First-principles data

According to GGA-PBEsol, Sr2SnTiO6 (space group P4/mmm) (initial space group P4/mmm) has a formation energy per atom of -2.8 eV per atom.
According to SevenNet-l3i5 (machine-learned potential), Cu2Zn3O5 (space group Imm2) has a volume of 12 Å3/atom.